Calculated properties

Al₃GaP₄ (space group P4̄3m), Cr at the Al position, ordered alloy / r2SCAN / minimum Cr–P interatomic distance in charge state -2: 2.41 angstrom / Δr(Cr) from the lattice site, q = -2: 0.01 angstrom